Formula & Space group & Theory & Net moment [μB per atom] \\
\hline
tetragonal Al5Cu2NiCo2 & P4mm & PBEsol & 0.1 \\